Calculated properties

[r2SCAN+rVV10] PaBr3 (P-1): cell volume per atom = 34.1 Å3/atom
[r²SCAN] RbAsIF3 (P-1): hole effective mass along a direction 19° from [1−10] = 2.3 m₀, hole effective mass along a direction 12° from [110] = 11 m₀, effective mass of holes at 10° to the ab-plane normal = 40 m₀
[r²SCAN] La3Cu2 (P4/mbm): Cu-site V_zz = -4.35 ×10²¹ V/m², EFG asymmetry parameter η at the Cu site = 0.73, magnitude of C_Q(Cu) = 23.1 MHz, highest zero-field quadrupole resonance frequency of the Cu nuclei = 12.5 MHz
[r2SCAN+U] FeNb3(PO4)6 (R3): net spin moment = 0.15 Bohr magnetons per atom
[r2SCAN+rVV10] C18H18Cl2N2O2 (P-1): computed band gap = 2.99 eV
[r²SCAN] I2O5 (P21/c): mean Bader charge on iodine atoms = 2.76 e, mean Bader charge on oxygen atoms = -1.10 e
[r²SCAN] BaZnSi (Pmmm): mean imaginary part of the interband dielectric function from 800 to 2500 nm = 19
[r²SCAN] Pd2AgGa2 (P4/mbm): ε_1 at 633 nm = 0.42, imaginary part of the dielectric function at 633 nm = 16
[r²SCAN] ordered Hf1.5Zr0.5Ni (Cmcm): ρλ product along the least favorable axis = 30.4 ×10⁻¹⁶ Ω m²
[r²SCAN] Rb2Ga2O(OH)6 (Aea2): first-neighbor distance r(O–H) = 0.97 angstrom, first-neighbor distance r(Ga–O) = 1.80 angstrom, first-neighbor distance r(Rb–O) = 2.85 angstrom
[r²SCAN] ZrZnIn (Amm2): ε_1 at 633 nm = 4.1, imaginary part of the dielectric function at 633 nm = 16
[r²SCAN] ordered Hf0.5Ti0.5GeO4 (I-4m2): avg. Bader vol. (Hf) = 9.4 Å3, avg. Bader vol. (Ti) = 7.1 Å3, avg. Bader vol. (Ge) = 7.8 Å3, avg. Bader vol. (O) = 12.6 Å3
[HSE06] BiInSn2Te5 (Cmc2_1): computed smallest direct band-gap energy E_g,dir = 1.43 eV, computed electronic band gap E_g with SOC included = 0.80 eV, computed smallest direct gap including spin–orbit coupling (SOC) = 0.80 eV
[r2SCAN+rVV10] C28H36S2 (P-1): C 2p PDOS per atom integrated over occupied states = 3.2, occupied C 2p band center relative to the valence band maximum = -5.40 eV, H 1s PDOS per atom integrated over occupied states = 0.7, occupied H 1s band center relative to the valence band maximum = -5.31 eV, S 3p PDOS per atom integrated over occupied states = 3.9, occupied S 3p band center relative to the valence band maximum = -3.72 eV
[r²SCAN] FeNiSb6 (C2/m): Fe 3d PDOS per atom integrated over occupied states = 7.2, occupied Fe 3d band centre relative to E_F = -1.28 eV, Ni 3d PDOS per atom integrated over occupied states = 8.9, occupied Ni 3d band centre relative to E_F = -2.51 eV, Sb 5s PDOS per atom integrated over occupied states = 1.7, occupied Sb 5s band centre relative to E_F = -9.29 eV
[r2SCAN+U] Tb2Cu(SO4)2(TeO3)2 (P-1): net moment of the non-4f electrons = 0.00 μB per formula unit
[r2SCAN+rVV10] Ba3IrZn (P2_1/m): ρλ product along the least favorable axis = 43.3 ×10⁻¹⁶ Ω m²
[r²SCAN] ZrMoAl6 (P4/mmm): Im ε_inter at ħω = 0.5 eV = 6.0, Im ε_inter at ħω = 0.75 eV = 23, Im ε_inter at ħω = 1 eV = 19, Im ε_inter at ħω = 1.25 eV = 19, Im ε_inter at ħω = 1.5 eV = 24, Im ε_inter at ħω = 2 eV = 23
[r2SCAN+rVV10] ordered BaTe0.5S0.5 (R3m): avg. Bader vol. (Ba) = 29.5 Å3, avg. Bader vol. (Te) = 52.3 Å3, avg. Bader vol. (S) = 39.0 Å3
[r²SCAN] ZrTi2In5 (I4/mmm): first-neighbor distance r(Ti–In) = 2.92 angstrom, first-neighbor distance r(Zr–In) = 3.03 angstrom
[r2SCAN+rVV10] C12H13N3O3 (P-1): C 2p PDOS per atom integrated over occupied states = 2.6, occupied C 2p band center relative to the valence band maximum = -5.72 eV, H 1s PDOS per atom integrated over occupied states = 0.6, occupied H 1s band center relative to the valence band maximum = -7.15 eV, O 2p PDOS per atom integrated over occupied states = 4.9, occupied O 2p band center relative to the valence band maximum = -4.65 eV
[r²SCAN] BiAsO4 (I4_1/a): m* of holes parallel to the (001) plane = 1.2 m₀, hole effective mass along the c axis = 1.5 m₀
[r²SCAN] Zr5PdSb3 (P6_3/mcm): bare Drude plasma energy = 2.77 eV, minimum principal-axis bare plasma energy ħω_p,min = 1.91 eV, lowest plasmon frequency = 16.72 eV, total solar absorptance of an opaque surface = 46 %, T_vis of a 10 nm film = 28 %, hyperbolic bandwidth = 0.00 eV
[r²SCAN] Rb6RhF12 (P-1): first-neighbor distance r(Rh–F) = 1.90 angstrom, d_NN(F–F) = 1.96 angstrom, first-neighbor distance r(Rb–F) = 2.58 angstrom
[r²SCAN] CuAlCr4Se8 (F-43m): CBM effective mass = 0.32 m₀
[r2SCAN+rVV10 shifted to the HSE06 gap] C12H6N4O2S2 (P21/c): static refractive index n(0) = 2.01, optical permittivity ε_opt = 4.04, refractive index at a wavelength of 589 nm = 2.19, birefringence Δn at long wavelengths = 0.758, birefringence value (Δn) at λ = 589 nm = 1.061, V_d = 4.3
[r2SCAN+rVV10] Sb2Br9 (P-3m1): computed band gap = 0.00 eV
[r²SCAN] CaAg3Pd4O12 (Im-3): net spin moment = 0.00 Bohr magnetons per atom
[r²SCAN] FeNi (Cm): ΔH_f = -0.03 eV per atom
[r²SCAN] Mg3RhIn3 (P63/mmc): cell volume per atom = 20.7 Å3/atom
[r²SCAN] ordered ZnGa1.5Al3.5 (P2/m): Al 3p PDOS per atom integrated over occupied states = 2.1, occupied Al 3p band centre relative to E_F = -4.44 eV
[r²SCAN] NaB3S5 (P1): mean Bader charge on sodium atoms = 0.89 e, mean Bader charge on boron atoms = 1.71 e, mean Bader charge on sulfur atoms = -1.21 e